formula & symmetry & system & functional & substitutional energy [eV] \\
\hline
VPt₂S₆ (vanadium platinum sulfide) & P3̄m1, no. 164 & antimony substitutional on vanadium (Sb_V), 1-in-4 replacement & r²SCAN+rVV10 & 2.0 \\